Calculated properties

DFT-PBEsol run on (010) monoclinic SrS2 surface (#15), 6.7 Å film finished: electron affinity = 2.78 eV
DFT-r2SCAN run on hexagonal Fe2Ni7 (#189), Zn_{Fe} center, 1 in 6 finished: density of states within about 0.4 eV of the Fermi level = 0.889 states/eV per atom, spin polarisation near the Fermi level = -64.94 %, net spin moment of the cell = 26.9 μB, largest spin moment on one atom = 2.952 μB
DFT-HSE06 run on trigonal PtAg2 (#164) finished: calculated band gap = 0.00 eV
rVV10 run on orthorhombic ZrRu (#63) finished: density of states within about 0.4 eV of the Fermi level = 0.601 states/eV per atom
DFT-HSE06 run on (110) cubic Sc2IrCo surface (#225), 8.9 Å film (remark: doubtful: it includes the strain energy of another functional's geometry) finished: surface energy = 1.89 J/m2
DFT-r2SCAN run on (10-10) trigonal Au3Bi5Sb surface (#157), 11.7 Å film (remark: doubtful: it includes the strain energy of another functional's geometry) finished: surface energy = 0.41 J/m2
DFT-HSE06 run on ilmenite-type CuVO3 (#148), P_{V} center, 1 in 8 finished: calculated widest gap near the Fermi level = 1.564 eV, calculated gap between filled and empty levels = 1.564 eV
DFT-r2SCAN run on monoclinic Sr4Ca2SnGeTe8 (#12) (remark: doubtful) finished: mean electron mass = 0.27 m_e
BEEF-vdW run on trigonal In2PSb (#156), Vac_{In}[0] center (site 5 of 6), 36-atom cell (remark: doubtful) finished: net spin moment of the cell = 0.008 μB, largest spin moment on one atom = 0.000 μB
r2SCAN+rVV10 run on Sc2BiSbTe6 (Cm), sheet, 2 layers (remark: doubtful) finished: ionization energy = 5.35 eV
DFT-r2SCAN run on orthorhombic TiSi (#65) (remark: doubtful: a label or description may not fit the structure that was computed) finished: volume = 14.4 Å³/atom
r2SCAN+rVV10 run on HfZrAu2 (P4mm), neutral Au vacancy (next to 8 Au, 4 Hf and 2 Zr), 32-atom cell, from the pure elements (remark: doubtful: it includes the strain energy of another functional's geometry) finished: defect formation energy = 2.29 eV
r2SCAN+D3(BJ) run on monoclinic AlIn2GaSe2S2 (#8) finished: hole mass (harmonic mean over directions) = 0.379 m_e
DFT-PBEsol run on (11-20) rhombohedral CoNi3 surface (#166), 4.9 Å film finished: surface energy = 2.80 J/m2
r2SCAN+D3(BJ)-ATM run on monoclinic Ba2MgO3 (#15), As_{O} center (site 1 of 4), 1 in 12 (remark: doubtful) finished: net spin moment of the cell = 0.500 μB, largest spin moment on one atom = 0.210 μB
DFT-HSE06 run on (010) orthorhombic Nb2Ni2GeSi surface (#26), 21.3 Å film (remark: doubtful: it includes the strain energy of another functional's geometry) finished: surface energy = 2.61 J/m2